Calculated properties

With r2SCAN meta-GGA, we obtain for the neutral Li interstitial (Li_i) in CsFeCl4 (Pnma) (periodic cell with 24 atoms) a maximum change in position of a host atom of 0.661 Å.
With r2SCAN meta-GGA, we obtain for the neutral O interstitial (O_i) in Pt3Ni5GeSi3 (Pm) (periodic cell with 24 atoms) a maximum change in position of a host atom of 0.489 Å.
With r2SCAN meta-GGA, we obtain for a neutral P monovacancy (V_P) (site 6 of 7) in Al6BP7 (R3m) (periodic cell with 42 atoms) a maximum change in position of a host atom of 0.406 Å.
Calculations on neutral interstitial Li (Li_i) in LiIrPb2O6 (R3) (periodic cell with 30 atoms) with r2SCAN meta-GGA yield a maximum change in position of a host atom of 1.028 Å.
With r2SCAN meta-GGA, we obtain for a neutral Cr monovacancy (V_Cr) in CrAl (Imma) (periodic cell with 36 atoms) (remark: doubtful) a maximum change in position of a host atom of 0.128 Å.
Calculations on the neutral O interstitial (O_i) in La2Ni (C2/m) (periodic cell with 30 atoms) with DFT (PBEsol) yield a maximum change in position of a host atom of 0.201 Å.
With r2SCAN meta-GGA, we obtain for a neutral C interstitial in Ca2Pt4NiGe3 (P-4m2) (30-atom cell) a maximum change in position of a host atom of 0.359 Å.
Calculations on the neutral H interstitial (H_i) in Nb7Rh (R-3m) (periodic cell with 32 atoms) with r2SCAN meta-GGA yield a maximum change in position of a host atom of 0.067 Å.
With r2SCAN meta-GGA, we obtain for neutral interstitial Sc (Sc_i) in Sc2TiGa9 (P4/mmm) (periodic cell with 24 atoms) a maximum change in position of a host atom of 0.486 Å.
With DFT (PBEsol), we obtain for a neutral N interstitial in YCo3 (C2/m) (36-atom cell) a maximum change in position of a host atom of 0.236 Å.
With DFT (PBEsol), we obtain for the neutral H interstitial (H_i) in Mg2Cd5STe6 (Cm) (periodic cell with 28 atoms) a maximum change in position of a host atom of 0.564 Å.
With r2SCAN meta-GGA, we obtain for a neutral H interstitial in CsNiBr3 (P63/mmc) (30-atom cell) a maximum change in position of a host atom of 0.467 Å.